Simulation summary

With PBE, we obtain for matlockite-type BaIF in P4/nmm, No. 129 a magnetic moment of 0.00 μB per atom.
Calculations on LaMg2Pd in Cmcm, No. 63 with PBE yield a magnetic moment of 0.00 μB per atom.
With r²SCAN, we obtain for Au3Ti4N3 in R-3m, No. 166 a magnetic moment of 0.00 μB per atom.
Calculations on BiScCl6 in P-6, No. 174 with r2SCAN+rVV10 yield a magnetic moment of 0.00 μB per atom.
With r2SCAN+U, we obtain for Na2MoF6 in P-31m, No. 162 (remark: the magnetic order is undecided) a magnetic moment of 0.22 μB per atom.
With r²SCAN, we obtain for LaNiSiH in P4/nmm, No. 129 a magnetic moment of 0.00 μB per atom.
Calculations on Tl2FeO5 in C2/c, No. 15 with r2SCAN+U yield a magnetic moment of 0.00 μB per atom.
Calculations on VCrReMn in P4/nmm with r²SCAN yield a magnetic moment of 0.15 μB per atom.